Simulation summary

| formula | symmetry | system | observed | method | remark | result |
|---|---|---|---|---|---|---|
| Ag₂BeSiTe₄ | I4̄ | temperature: 300 | - | DFT-PBEsol | - | lattice thermal conductivity along the most conductive direction at room temperature from the Boltzmann transport equation with PBEsol 2.32 W/m-K; PBEsol-BTE mean phonon thermal conductivity at room temperature neglecting phonon-isotope scattering 2.20 W/m-K; four-phonon scattering fraction for heat-carrying phonons at room temperature (BTE, PBEsol) 21.2 %; phonon mean free path at 50% cumulative lattice thermal conductivity at room temperature (BTE, PBEsol) 61.1 nm; a-axis lattice thermal conductivity at room temperature (BTE, PBEsol) 2.32 W/m-K; lattice thermal conductivity along the b axis at room temperature from the Boltzmann transport equation with PBEsol 2.32 W/m-K |
| wurtzite CdS | P63mc | temperature: 300 | thermal conductivity 14 W/(m K) (greenockite, in the basal plane) | DFT-PBEsol | - | lattice thermal conductivity along the most conductive direction at room temperature from the Boltzmann transport equation with PBEsol 13.43 W/m-K; PBEsol-BTE mean phonon thermal conductivity at room temperature neglecting phonon-isotope scattering 13.22 W/m-K; four-phonon scattering fraction for heat-carrying phonons at room temperature (BTE, PBEsol) 36.9 %; phonon mean free path at 50% cumulative lattice thermal conductivity at room temperature (BTE, PBEsol) 134.3 nm; a-axis lattice thermal conductivity at room temperature (BTE, PBEsol) 12.27 W/m-K; lattice thermal conductivity along the b axis at room temperature from the Boltzmann transport equation with PBEsol 12.27 W/m-K |
| Cd2ZnTe3 | Cc | temperature: 300 | - | DFT-PBEsol | - | lattice thermal conductivity along the most conductive direction at room temperature from the Boltzmann transport equation with PBEsol 4.72 W/m-K; PBEsol-BTE mean phonon thermal conductivity at room temperature neglecting phonon-isotope scattering 4.49 W/m-K; four-phonon scattering fraction for heat-carrying phonons at room temperature (BTE, PBEsol) 22.3 %; phonon mean free path at 50% cumulative lattice thermal conductivity at room temperature (BTE, PBEsol) 191.1 nm; a-axis lattice thermal conductivity at room temperature (BTE, PBEsol) 4.71 W/m-K; lattice thermal conductivity along the b axis at room temperature from the Boltzmann transport equation with PBEsol 4.33 W/m-K |
| Ca₃Ge₂O₇ | Cmc2₁ | temperature: 300, grain: 20 | - | DFT-PBEsol | - | lattice thermal conductivity along the most conductive direction at room temperature from the Boltzmann transport equation with PBEsol 5.07 W/m-K; PBEsol-BTE mean phonon thermal conductivity at room temperature neglecting phonon-isotope scattering 4.81 W/m-K; four-phonon scattering fraction for heat-carrying phonons at room temperature (BTE, PBEsol) 6.5 %; phonon mean free path at 50% cumulative lattice thermal conductivity at room temperature (BTE, PBEsol) 38.7 nm; a-axis lattice thermal conductivity at room temperature (BTE, PBEsol) 4.58 W/m-K; lattice thermal conductivity along the b axis at room temperature from the Boltzmann transport equation with PBEsol 4.72 W/m-K |
| Ge(TeO3)2 | P21/c | temperature: 300 | - | DFT-PBEsol | - | lattice thermal conductivity along the most conductive direction at room temperature from the Boltzmann transport equation with PBEsol 8.49 W/m-K; PBEsol-BTE mean phonon thermal conductivity at room temperature neglecting phonon-isotope scattering 5.30 W/m-K; four-phonon scattering fraction for heat-carrying phonons at room temperature (BTE, PBEsol) 7.0 %; phonon mean free path at 50% cumulative lattice thermal conductivity at room temperature (BTE, PBEsol) 40.7 nm; a-axis lattice thermal conductivity at room temperature (BTE, PBEsol) 8.37 W/m-K; lattice thermal conductivity along the b axis at room temperature from the Boltzmann transport equation with PBEsol 3.03 W/m-K |
| zinc-blende GaN | - | temperature: 300 | GaN (P63mc): thermal conductivity 2 W/(cm K) (single crystal, 1e+18 carriers per cm³, in the basal plane, 298 K, n-type, laser flash) | DFT-PBEsol | - | lattice thermal conductivity along the most conductive direction at room temperature from the Boltzmann transport equation with PBEsol 215.61 W/m-K; PBEsol-BTE mean phonon thermal conductivity at room temperature neglecting phonon-isotope scattering 303.70 W/m-K; four-phonon scattering fraction for heat-carrying phonons at room temperature (BTE, PBEsol) 7.0 %; phonon mean free path at 50% cumulative lattice thermal conductivity at room temperature (BTE, PBEsol) 283.2 nm; a-axis lattice thermal conductivity at room temperature (BTE, PBEsol) 215.61 W/m-K; lattice thermal conductivity along the b axis at room temperature from the Boltzmann transport equation with PBEsol 215.61 W/m-K |
| calcium hafnium sulfide (Ca₆HfS₈) | Fm3̄m | temperature: 300 | - | DFT-PBEsol | - | lattice thermal conductivity along the most conductive direction at room temperature from the Boltzmann transport equation with PBEsol 5.58 W/m-K; PBEsol-BTE mean phonon thermal conductivity at room temperature neglecting phonon-isotope scattering 5.68 W/m-K; four-phonon scattering fraction for heat-carrying phonons at room temperature (BTE, PBEsol) 7.0 %; phonon mean free path at 50% cumulative lattice thermal conductivity at room temperature (BTE, PBEsol) 19.5 nm; a-axis lattice thermal conductivity at room temperature (BTE, PBEsol) 5.58 W/m-K; lattice thermal conductivity along the b axis at room temperature from the Boltzmann transport equation with PBEsol 5.58 W/m-K |
| Zn3BeO4 | I-42m | temperature: 300 | - | DFT-PBEsol | - | lattice thermal conductivity along the most conductive direction at room temperature from the Boltzmann transport equation with PBEsol 22.70 W/m-K; PBEsol-BTE mean phonon thermal conductivity at room temperature neglecting phonon-isotope scattering 23.69 W/m-K; four-phonon scattering fraction for heat-carrying phonons at room temperature (BTE, PBEsol) 7.1 %; phonon mean free path at 50% cumulative lattice thermal conductivity at room temperature (BTE, PBEsol) 134.1 nm; a-axis lattice thermal conductivity at room temperature (BTE, PBEsol) 22.70 W/m-K; lattice thermal conductivity along the b axis at room temperature from the Boltzmann transport equation with PBEsol 22.70 W/m-K |
| CuPdSbS₃ | P2₁2₁2₁ | temperature: 300 | - | DFT-PBEsol | - | lattice thermal conductivity along the most conductive direction at room temperature from the Boltzmann transport equation with PBEsol 3.31 W/m-K; PBEsol-BTE mean phonon thermal conductivity at room temperature neglecting phonon-isotope scattering 2.53 W/m-K; four-phonon scattering fraction for heat-carrying phonons at room temperature (BTE, PBEsol) 12.2 %; phonon mean free path at 50% cumulative lattice thermal conductivity at room temperature (BTE, PBEsol) 46.7 nm; a-axis lattice thermal conductivity at room temperature (BTE, PBEsol) 1.99 W/m-K; lattice thermal conductivity along the b axis at room temperature from the Boltzmann transport equation with PBEsol 3.31 W/m-K |
| ordered CuGa₀.₅Al₀.₅S₂ | I4̄ | temperature: 300 | - | DFT-PBEsol | - | lattice thermal conductivity along the most conductive direction at room temperature from the Boltzmann transport equation with PBEsol 11.06 W/m-K; PBEsol-BTE mean phonon thermal conductivity at room temperature neglecting phonon-isotope scattering 10.92 W/m-K; four-phonon scattering fraction for heat-carrying phonons at room temperature (BTE, PBEsol) 14.0 %; phonon mean free path at 50% cumulative lattice thermal conductivity at room temperature (BTE, PBEsol) 267.2 nm; a-axis lattice thermal conductivity at room temperature (BTE, PBEsol) 11.06 W/m-K; lattice thermal conductivity along the b axis at room temperature from the Boltzmann transport equation with PBEsol 11.06 W/m-K |
| defect chalcopyrite CdAl2Se4 | I-4 | temperature: 300, grain: 20 | - | DFT-PBEsol | - | lattice thermal conductivity along the most conductive direction at room temperature from the Boltzmann transport equation with PBEsol 4.43 W/m-K; PBEsol-BTE mean phonon thermal conductivity at room temperature neglecting phonon-isotope scattering 4.41 W/m-K; four-phonon scattering fraction for heat-carrying phonons at room temperature (BTE, PBEsol) 10.0 %; phonon mean free path at 50% cumulative lattice thermal conductivity at room temperature (BTE, PBEsol) 82.0 nm; a-axis lattice thermal conductivity at room temperature (BTE, PBEsol) 4.28 W/m-K; lattice thermal conductivity along the b axis at room temperature from the Boltzmann transport equation with PBEsol 4.28 W/m-K |
| chalcopyrite MgSiAs₂ | - | temperature: 300 | - | DFT-PBEsol | - | lattice thermal conductivity along the most conductive direction at room temperature from the Boltzmann transport equation with PBEsol 11.70 W/m-K; PBEsol-BTE mean phonon thermal conductivity at room temperature neglecting phonon-isotope scattering 11.52 W/m-K; four-phonon scattering fraction for heat-carrying phonons at room temperature (BTE, PBEsol) 13.0 %; phonon mean free path at 50% cumulative lattice thermal conductivity at room temperature (BTE, PBEsol) 129.8 nm; a-axis lattice thermal conductivity at room temperature (BTE, PBEsol) 11.70 W/m-K; lattice thermal conductivity along the b axis at room temperature from the Boltzmann transport equation with PBEsol 11.70 W/m-K |
| barium magnesium phosphide (BaMg₂P₂) | P3̄m1 | temperature: 300 | - | DFT-PBEsol | - | lattice thermal conductivity along the most conductive direction at room temperature from the Boltzmann transport equation with PBEsol 6.22 W/m-K; PBEsol-BTE mean phonon thermal conductivity at room temperature neglecting phonon-isotope scattering 5.85 W/m-K; four-phonon scattering fraction for heat-carrying phonons at room temperature (BTE, PBEsol) 4.0 %; phonon mean free path at 50% cumulative lattice thermal conductivity at room temperature (BTE, PBEsol) 50.8 nm; a-axis lattice thermal conductivity at room temperature (BTE, PBEsol) 6.22 W/m-K; lattice thermal conductivity along the b axis at room temperature from the Boltzmann transport equation with PBEsol 6.22 W/m-K |
| lanthanum tungsten oxide (La₂W₂O₉) | P1̄ | temperature: 300 | - | DFT-PBEsol | - | lattice thermal conductivity along the most conductive direction at room temperature from the Boltzmann transport equation with PBEsol 2.32 W/m-K; PBEsol-BTE mean phonon thermal conductivity at room temperature neglecting phonon-isotope scattering 1.87 W/m-K; four-phonon scattering fraction for heat-carrying phonons at room temperature (BTE, PBEsol) 9.8 %; phonon mean free path at 50% cumulative lattice thermal conductivity at room temperature (BTE, PBEsol) 12.3 nm; a-axis lattice thermal conductivity at room temperature (BTE, PBEsol) 2.05 W/m-K; lattice thermal conductivity along the b axis at room temperature from the Boltzmann transport equation with PBEsol 1.57 W/m-K |
| BeGeAs2 | I-42d | temperature: 300 | - | DFT-PBEsol | - | lattice thermal conductivity along the most conductive direction at room temperature from the Boltzmann transport equation with PBEsol 43.08 W/m-K; PBEsol-BTE mean phonon thermal conductivity at room temperature neglecting phonon-isotope scattering 44.14 W/m-K; four-phonon scattering fraction for heat-carrying phonons at room temperature (BTE, PBEsol) 7.0 %; phonon mean free path at 50% cumulative lattice thermal conductivity at room temperature (BTE, PBEsol) 525.7 nm; a-axis lattice thermal conductivity at room temperature (BTE, PBEsol) 43.08 W/m-K; lattice thermal conductivity along the b axis at room temperature from the Boltzmann transport equation with PBEsol 43.08 W/m-K |
| titanium vanadium oxide (TiV₂O₄) | Fd3̄m | temperature: 300 | - | DFT-PBEsol | without scattering by spins | lattice thermal conductivity along the most conductive direction at room temperature from the Boltzmann transport equation with PBEsol 2.24 W/m-K; PBEsol-BTE mean phonon thermal conductivity at room temperature neglecting phonon-isotope scattering 2.24 W/m-K; a-axis lattice thermal conductivity at room temperature (BTE, PBEsol) 2.24 W/m-K; lattice thermal conductivity along the b axis at room temperature from the Boltzmann transport equation with PBEsol 2.24 W/m-K; c-axis lattice thermal conductivity at room temperature (BTE, PBEsol) 2.24 W/m-K |